Sr2NH (R-3m), holes; r2SCAN + SOC (remark: The holes are so heavy that they may hop rather than move in bands, which the calculation assumes); thermopower at 600 K for a doping level of 1e+18 cm⁻³: 942 uV/K; thermopower at 600 K for a doping level of 1e+19 cm⁻³: 744 uV/K; thermopower at 600 K for a doping level of 1e+20 cm⁻³: 545 uV/K; thermopower at 600 K for a doping level of 1e+21 cm⁻³: 347 uV/K
AlCd2AgSe4 (No. 121); r2SCAN+rVV10; centroid of the Ag-projected phonon DOS: 72 cm⁻¹; centroid of the Cd-projected phonon DOS: 99 cm⁻¹; centroid of the Al-projected phonon DOS: 312 cm⁻¹; centroid of the Se-projected phonon DOS: 151 cm⁻¹
SrAs2O6 (No. 162); r²SCAN; maximum polar LO phonon wavenumber: 779 cm⁻¹
CuSrP (No. 194), holes; HSE06 + SOC; thermopower at 300 K for a doping level of 1e+18 cm⁻³: 394 uV/K; thermopower at 300 K for a doping level of 1e+19 cm⁻³: 208 uV/K; thermopower at 300 K for a doping level of 1e+20 cm⁻³: 69 uV/K